{"formula": "Ga-site vacancy with 3 H atoms added, near the interface of Al₂SiO₅ on (0001) GaN", "case": "distance from interface 1 3.5 Å, within GaN, (0001) Ga-face in contact with Al₂SiO₅", "xc": "HISS", "remark": "one site in one model; not checked against measurements", "−ΔE for the capture of 3 free H atoms, with q = 0 before and after capture [eV]": 14.42, "dissociation energy into 3 free H atoms, Fermi level at the CBM of GaN [eV]": 9.52}